Computed values

## short-circuited Ru(0001)/Pca2_1-Hf₀.₅Zr₀.₅O₂(111)/Ru(0001) heterostructure, 6 cation planes thick, ordered alloy, hcp Ru strained to fit the film, abrupt single-domain model, polarization counted from cubic fluorite, with Sc in place of all the outermost cations and 1/2 O removed for each outermost cation at its top interface, polarized away from the top interface
TASK on r2SCAN+rVV10 geometries results
remark: not checked against measurements
Φ_n(top interface) − Φ_n(stoichiometric top interface): 0.36 eV

## a shorted capacitor of polar (Pca21) Hf0.5Zr0.5O2 (001) between RuAl(110) electrodes, 8 cation planes thick, ordered alloy, CsCl-type RuAl strained to fit the film, abrupt single-domain model, polarization counted from cubic fluorite, with 1 O removed for each outermost cation at its top interface, polarized toward the top interface
r2SCAN+rVV10 results
remark: not checked against measurements
Φ_n(top interface) − Φ_n(stoichiometric top interface): -1.33 eV

## short-circuited W(110)/Pca2_1-HfO₂(001)/W(110) heterostructure, 8 cation planes thick, electrodes of bcc tungsten strained to match the film, sharp single-domain model, polarization counted from cubic fluorite, 1/2 O removed and 1/2 N added for every outermost cation at the top interface, polarized toward the top interface
PBEsol on r2SCAN+rVV10 geometries results
remark: not checked against measurements
Φ_n(top interface) − Φ_n(stoichiometric top interface): -0.88 eV

## wurtzite Al₀.₆₇Sc₀.₃₃N(0001) capacitor with short-circuited Pt(111) electrodes, 8 cation planes thick, ordered alloy with zigzag chains of the rarer cation, fcc Pt strained to fit the film, abrupt single-domain model, with Sc in place of all the outermost cations at its top interface, polarized toward the top interface
RPBE on r2SCAN+rVV10 geometries results
remark: not checked against measurements
Φ_n(top interface) − Φ_n(stoichiometric top interface): 0.78 eV